DFT results

w-aluminum nitride, native Al interstitial, charge 0, spin 1/2, about Cs symmetry, nucleus: Al with 3 N at 1.89 to 1.94 Å and 1 Al at 2.30 Å, with the most spin by HSE06 → ²⁷Al CQ -7.48 MHz, EFG asymmetry parameter η 0.52, spin density integrated over the atom's Voronoi cell 0.176 electrons, s-orbital spin population in the atom's PAW sphere 0.017 electrons, l = 1 component of the spin population in the atom's PAW sphere 0.029 electrons, atomic d spin population ρd (PAW sphere) 0.010 electrons
α-aluminum oxide, substitutional P impurity at the Al site, charge -1, spin 1/2, about C3 symmetry, nucleus: Al with 6 O at 1.85 to 1.99 Å, 4.62 Å from the atom with the most spin, mean of 3 alike by r²SCAN on HSE06 geometries → ²⁷Al CQ 2.34 MHz, spin density integrated over the atom's Voronoi cell 0.001 electrons